Computed values

Q: What does revPBE give for TiPtSi2 in Pmma?
A: The electronic density of states near the Fermi level (within about 0.2 eV) is 0.516 states/eV per atom.

Task: estimate the r²SCAN result for Ti3Ni3Al2 in Pm.
Answer: electronic density of states near the Fermi level (within about 0.2 eV) 0.820 states/eV per atom

Q: What does LDA give for InFePBr in P4mm?
A: The electronic density of states near the Fermi level (within about 0.2 eV) is 0.836 states/eV per atom, the ⟨v_F⟩ is 2.419 10⁵ m/s, the electron spin polarization in an energy window around E_F is -25.08 % and the max. atomic spin moment m_s is 2.113 μ_B.

Task: estimate the PW91 result for Ti2CSn MAX phase.
Answer: electronic density of states near the Fermi level (within about 0.2 eV) 0.473 states/eV per atom

Q: What does LAK give for AgIn4AuSn4 in C2 (lattice fixed to that of CuIn4AuSn4)?
A: The electronic density of states near the Fermi level (within about 0.2 eV) is 0.365 states/eV per atom.

Q: What does PBEsol give for SrRu2As2 in I4/mmm (uniaxial [100] strain of -3%, laterally clamped)?
A: The electronic density of states near the Fermi level (within about 0.2 eV) is 0.369 states/eV per atom, the E_strain is 11.48 meV/atom and the uniaxial stress (tension positive) is -6.383 GPa.

Q: What does PBE+D2 give for InGaPSb in P3m1 (biaxially strained by +1.6% in the (0001) plane)?
A: The electronic density of states near the Fermi level (within about 0.2 eV) is 0.155 states/eV per atom and the ⟨v_F⟩ is 3.324 10⁵ m/s.

Task: estimate the r²SCAN result for Se in C2/m (at 4.5 gigapascals) (remark: doubtful).
Answer: electronic density of states near the Fermi level (within about 0.2 eV) 0.114 states/eV per atom

Task: estimate the LAK result for SiSn in I-4m2.
Answer: electronic density of states near the Fermi level (within about 0.2 eV) 0.368 states/eV per atom and ⟨v_F⟩ 12.76 10⁵ m/s

Task: estimate the vdW-DF-cx result for Lu4RuAuAg2 in R-3m.
Answer: electronic density of states near the Fermi level (within about 0.2 eV) 0.552 states/eV per atom

Task: estimate the WC result for MnCoPdNi in Pmm2 (biaxially strained by -2% in the (001) plane).
Answer: electronic density of states near the Fermi level (within about 0.2 eV) 0.811 states/eV per atom, ⟨v_F⟩ 2.729 10⁵ m/s, electron spin polarization in an energy window around E_F -47.26 % and max. atomic spin moment m_s 3.322 μ_B

Q: What does revPBE give for ZrNbTi2Si4 in Cmmm?
A: The electronic density of states near the Fermi level (within about 0.2 eV) is 0.572 states/eV per atom.

Q: What does LDA give for TaNbC in P3m1 (biaxially strained by +1.5% in the (10-10) plane) (remark: doubtful: the k-mesh, or the interpolation on it, may be too coarse)?
A: The electronic density of states near the Fermi level (within about 0.2 eV) is 0.289 states/eV per atom.

Q: What does revPBE give for Ti2W3CN4 in P3m1?
A: The electronic density of states near the Fermi level (within about 0.2 eV) is 0.394 states/eV per atom.

Q: What does WC give for an ultrathin sheet of WReS2Se2?
A: The electronic density of states near the Fermi level (within about 0.2 eV) is 0.484 states/eV per atom.

Q: What does PBE give for TaNbC2 in P-6m2?
A: The electronic density of states near the Fermi level (within about 0.2 eV) is 0.446 states/eV per atom and the ⟨v_F⟩ is 5.983 10⁵ m/s.